Computed values

formula & symmetry & case & functional & summed spin population Σρ(Ga) [electrons] & summed spin population Σρ(N) [electrons] & summed spin population Σρ(W) [electrons] \\
\hline
wurtzite GaN & P63mc, #186 & point defect W_Ga, charge +2, spin 1/2, about Cs symmetry & HSE & 0.10 & 0.20 & 0.70 \\